Computed values

With r2SCAN+rVV10, we obtain for BaMn2P2 (I4/mmm) a formation enthalpy of -1.1 eV/atom.
With r2SCAN, we obtain for hollandite TiO2 (I4/m) a formation enthalpy of -3.3 eV/atom. As measured, TiO2 (phase not stated) has a formation enthalpy of -3.264 eV/atom (298 K).
Calculations on ordered W0.5Mo0.5S2 (Pmm2) with r2SCAN+rVV10 yield a net spin moment of 0.0 Bohr magnetons per atom.
With r2SCAN with the RPA's correction, we obtain for V_Si^{0} in orthorhombic PtSi a vacancy formation energy for the most electronegative species with RPA correction of 0.55 eV.
With r2SCAN+U, we obtain for Ni2HfO5 (Pbam) a largest site-resolved magnetic moment of 1.60 μ_B, a μ0M of 0.00 T and an energy gain of the FM state over the most stable alternative spin configuration of -1 meV per magnetic atom.
Calculations on AuSn2SiAs3 (Pc) with r2SCAN+rVV10 yield a crystal density of 7.06 g/cm³, an energy relative to the most stable decomposition products of 53 meV/atom, an E_coh of 3.60 eV/atom and a DOS at the Fermi level of 0.21 per eV per atom.
With r2SCAN+U, we obtain for CuCoO2 (P-1) a formation enthalpy of -0.9 eV/atom.
Calculations on Ga2Ge3N4 (R-3m) with r2SCAN yield a crystal density of 5.64 g/cm³, an energy relative to the most stable decomposition products of 219 meV/atom, an E_coh of 4.19 eV/atom and a DOS at the Fermi level of 0.09 per eV per atom.
Calculations on Fe3Co3Ga2 (Amm2) with r2SCAN yield a modulus of rigidity of 61 GPa and a tensile modulus of 163 GPa.
Calculations on the (201) surface of Zr3NbFe8 (P-4m2) with r2SCAN+rVV10 yield a surface energy of 2.8 J/m^2.
With r2SCAN+U+rVV10, we obtain for Cs2MoCl6 (Fm-3m) a bulk modulus B0 of 16 GPa.
With r2SCAN+rVV10, we obtain for NiHf2GeTe5 (R-3m) (remark: the magnetic order is undecided) a largest site-resolved magnetic moment of 0.16 μ_B, a μ0M of 0.01 T, an absolute DOS spin polarization at EF of 0.00 % and an energy gain of the FM state over the most stable alternative spin configuration of 0.0 meV per magnetic atom.
With LAK, we obtain for NaCaP (P-62m) a crystal density of 2.13 g/cm³.
Calculations on In2SnO4 (Pc) with r2SCAN+rVV10 yield a net spin moment of 0.0 Bohr magnetons per atom.
With r2SCAN+U, we obtain for Ni2WO6 (P2/c) a formation enthalpy of -1.5 eV/atom.
Calculations on V2WO7 (P2_1/c) with r2SCAN+U+rVV10 yield a volume of 11 Å³ per atom.
Calculations on ZnWO3 (Fddd) with r2SCAN+U, by a search for non-collinear orders yield a M_tot (noncollinear) of 0.00 μB per formula unit.
With r2SCAN, we obtain for the (113) surface of LiB2H7 (P4_122) (remark: perhaps lowered by a distortion) a surface energy of 0.1 J/m^2.
Calculations on LaMgGaTe4 (Ama2) with DD-r2SCANH with spin-orbit coupling yield a theoretical energy gap of 1.7 eV.
With revTPSS, we obtain for W4Tc (I4/m) a net spin moment of 0.0 Bohr magnetons per atom.
Calculations on Ta3V6MnSi2 (P3m1) with r2SCAN yield a bulk modulus B0 of 182 GPa.
Calculations on TaSb (Pnma) with r2SCAN yield a net spin moment of 0.0 Bohr magnetons per atom.
With r2SCAN, we obtain for Pt2O3 (Cmce) a volume of 11 Å³ per atom.
With r2SCAN+rVV10, we obtain for CdAlSbTe (R3m) a theoretical energy gap of 1.5 eV.